Formula  System  Method  Remark  Saddle-point energy with respect to the gaseous reactant [eV]
N₂H₄* decomposition to 2 NH₂* on the acetylacetonate-covered Ru(0001) surface (1.9 ligands/nm²)  1.59 nm² cell, acac: acetylacetonate  RPBE//rev-vdW-DF2  any barrier to entering the layer is left out  -0.53
Rh(CH₂CHCH₂)₃* dissociation into Rh(CH₂CHCH₂)₂* and CH₂CHCH₂* on H-precovered Rh(111) (5.1 H/nm²)  in-plane cell area 1.57 nm²  RPBE//rev-vdW-DF2  any barrier to entering the layer is left out; only an estimate, as no saddle converged  0.42
HCOOH(ads) → HCOO(ads) + H(ads) on Mo(110) at a Cl precoverage of 8.9 nm⁻²  in-plane cell area 1.12 nm²  optB88-vdW//rev-vdW-DF2  the same calculation in rev-vdW-DF2 missed its lab check on clean surfaces' barriers; the layer rearranges into a higher form than its reference, and a lower one may exist; any barrier to entering the layer is left out  0.27
SiClI₃* → SiClI₂* + I* on the Si-terminated (101̄1) surface of hexagonal MoSi₂  -  RPBE//rev-vdW-DF2  the saddle has no imaginary mode on a rigid slab  0.67